Simulation summary

With DFT-HSE06, we obtain for trigonal N2SeTh2 [P-3m1] a theoretical least direct gap of 2.45 eV.

With DFT-HSE06, we obtain for NaGaO2 [R-3m] a theoretical band gap of 5.0 eV.

With DFT-r2SCAN, we obtain for monoclinic Cu3Se2Tl [C2/m] a density of 7.78 g/cm³, an energy above competing phases of 20 meV/atom and a cohesive energy of 3.38 eV/atom.

With DFT-r2SCAN, we obtain for tetragonal AlBi2GeZr2 [P-4m2] an energy of formation of -0.4 eV per atom.

Calculations on orthorhombic Al2NaO6Sb [Cmcm] with the learned potential PET-MAD, at its own relaxed structure and not DFT's yield a volume in a learned potential, at its own relaxed structure of 12.65 Å³ per atom, a formation energy in a learned potential, at its own relaxed structures of -2.458 eV per atom and an energy above rivals in a learned potential, at its own relaxed structures of 83 meV per atom.

With PBE with harmonic transition-state theory and trapping, we obtain for H in W with 8 ppm vacancies at 500 °C a log10 of the apparent D in m²/s of -11.88.

Calculations on tetragonal CuGaPt2 [P4/mmm] with DFT-r2SCAN yield a density of 15.56 g/cm³, an energy above competing phases of 6 meV/atom, a cohesive energy of 5.04 eV/atom and a states at Fermi level of 0.19 per eV per atom.

Calculations on rhombohedral Cd2H16Li10Mg [R-3m] with DFT-HSE06 yield a theoretical least direct gap of 4.41 eV.

With VASP (PBE), we obtain for AlSb on GaSb at +0% strain, cation first, with Ge–Ge pairs (remark: positive if it keeps its carrier in the second material) a valence band offset of 0.762 eV and a conduction band offset of 0.341 eV.

Calculations on CsCl-type YZn (face: (1 0 0)) with PET-OMat, on slabs that it relaxed and DFT didn't yield a mean surface energy of the equilibrium shape, from slabs that a learned potential alone relaxed of 0.90 J/m², a share of the equilibrium shape on its main form of face, from slabs that a learned potential alone relaxed of 93 %, a flatness of the equilibrium shape, from slabs that a learned potential alone relaxed of 1, an elongation of the equilibrium shape, from slabs that a learned potential alone relaxed of 1, a sphericity of the equilibrium shape, from slabs that a learned potential alone relaxed of 0.92 and a share of the equilibrium shape on {100}, from slabs that a learned potential alone relaxed of 7 %.

With DFT-r2SCAN, we obtain for Au3NbTe4 [P-43m] an electronic permittivity by r2SCAN of 10.21.

With DFT-r2SCAN, we obtain for NdCuAl [P-62m] a density of 6.36 g/cm³, an energy above competing phases of -13 meV/atom and a states at Fermi level of 0.67 per eV per atom.